| Crystal | System | Method | Remark | Result |
|---|---|---|---|---|
| a single F adatom on bare WC(0001), ending in W | - | RPBE | the same calculation in r2SCAN+rVV10 missed its lab check on barriers | lowest hopping diffusion barrier 0.389 eV |
| reaction Ru(EtCp)2* → Ru(cyclo[C(CH2CH3)CCHCHCH])(EtCp)* + H* on Ru(10-15) precovered with 5.9 NH per nm² | 1.69 nm² surface supercell | harmonic transition-state theory on RPBE//rev-vdW-DF2 | the layer rearranges into a higher form than its reference, and a lower one may exist; an adsorbate's ring lies on the surface, and has nearly left its metal; an adsorbed state may be short-lived; the search may have missed a lower arrangement of the layer; the barrier may be too low, as DFT didn't follow the whole path; may be too fast, as any rise to the separated fragments isn't counted; the reactant is unbound in this method, so this means little | decadic logarithm of the forward rate coefficient in s⁻¹ at 200 °C 6.4; decadic logarithm of the forward rate coefficient in s⁻¹ at 300 °C 7.5; decadic logarithm of the forward rate coefficient in s⁻¹ at 400 °C 8.4 |